Simulation summary

formula & symmetry & system & functional & result \\
\hline
monoclinic CrRu₅ & Cm & - & PET-OMat-S (machine-learned potential) & cell volume per atom 13 A^3/atom \\
tetragonal Ir₂CoZn & P4mm & (110) slab, 3.8 Å thin film & PBEsol & mean nearest-neighbour distance 2.470 Å; film thickness t from the outermost nuclear positions 2.612 Å; minimum interatomic distance 2.368 Å \\